First-principles data

At the r2SCAN+rVV10 level, Janus monolayer NbOClI of NbOI2 type with Cl on top and I on the bottom (uniform polarization reversal at fixed lattice) (remark: not checked against measurements) shows a switching energy barrier of 12.85 meV per 8-atom cell.
According to DFT (PBEsol), an NbOI2-type monolayer of NbOFCl (F above, Cl below) (uniform polarization reversal at fixed lattice) (remark: not checked against measurements) has a switching energy barrier of 5.85 meV per 8-atom cell.